Simulation summary

| crystal | system | functional | remark | result |
|---|---|---|---|---|
| Si dangling bond (backed by two C and one N) with an added S near the nitrided SiO2/4H-SiC(11-20) interface | 0.7 Å into the 4H-SiC from interface 2 | HSE06 | one site in one model; this method missed its lab check | isotropic hyperfine coupling constant A_iso of the 33S nucleus with the most spin density, charge state 0 17.1 MHz |
| S substituting for O near the interface of amorphous Al2O3 on single-layer MoS2 | 6.6 Å deep in the a-Al2O3 layer measured from interface 1, bonded to 3 Al | HSE06+D3(BJ) | one site in one model; this method missed its lab check | isotropic hyperfine coupling constant A_iso of the 33S nucleus with the most spin density, charge state +1 71.3 MHz |
| N dangling bond (backed by two Si) with S in place of the N near the interface of SiO2 on Si3N4 | d_int = 4.4 Å (in a-Si3N4, from interface #1) | HSE06 | one site in one model; this method missed its lab check | isotropic hyperfine coupling constant A_iso of the 33S nucleus with the most spin density, charge state +1 27.8 MHz |